crystal & symmetry & case & functional & remark & result \\
\hline
YNi4Sb2 & P42/mnm & - & r2SCAN+rVV10 & - & average volume per atom 16 A^3/atom \\
strontium lead fluoride (SrPb₂F₆) & Immm, #71 & (001) face, 18.6-Å-thick slab & sX-LDA & - & calculated VBM–CBM gap 5.4 eV \\
RbAgH₂Br₄ & I222, #23 & - & HLE16 & - & calculated Eg^dir 5.103 eV \\
Bi₂AsSe & R-3m, #166 & neutral vacancy on the bismuth sublattice (VBi), calculated in a cell of 28 atoms & LDA & - & DOS near EF (about ±0.4 eV) 0.419 states/eV per atom \\
ordered Hg₀.₂Zn₀.₈Se₀.₄Te₀.₆ & R3m, #160 & (11-20) face, 8.5-Å-thick slab & EV93 & - & electron affinity (EA) 3.3 eV \\
vanadium manganese gallium carbide (V₃MnGa₂C₂) & P3m1, #156 & titanium-on-manganese substitution (Ti_Mn), sublattice concentration 1/4 & SevenNet-0 (machine-learned potential) & - & substitution energy E_sub -1.9 eV \\
titanium aluminum carbide (Ti₈AlC₄) & I4/m, #87 & neutral vacancy on the titanium sublattice (VTi) (site 2 of 2), 26-site supercell, all Δμ = 0 relative to the elemental phases & MS0 & doubtful: it includes the strain energy of another functional's geometry & formation enthalpy 4.7 eV \\
FrLuS2 & P63/mmc & (11-20) surface, 4.0 Å film & HSE06 & - & ionization potential 5.5 eV \\
ordered Hg₀.₄Zn₀.₆S & Imm2, #44 & (010) face, 9.9-Å-thick slab & HSE06 & - & calculated Eg^dir 2.310 eV \\
Ru-Co-Ni-Al compound RuCo₂NiAl₄ & C2, #5 & - & vdW-DF2 & - & DOS near EF (about ±0.4 eV) 0.394 states/eV per atom; highest spin magnetic moment among all atomic sites 0.002 Bohr magnetons \\
yttrium tin carbide (Y₂SnC) & P6₃/mmc, #194 & (10-10) face, 6.2-Å-thick slab & r2SCAN & - & WF 3.5 eV \\
Sc-Cu-Ga compound Sc₂CuGa₂ & C2/m, #12 & neutral vacancy on the copper sublattice (VCu), 30-site supercell, all Δμ = 0 relative to the elemental phases & HSE06 & doubtful: it includes the strain energy of another functional's geometry & formation enthalpy 1.5 eV \\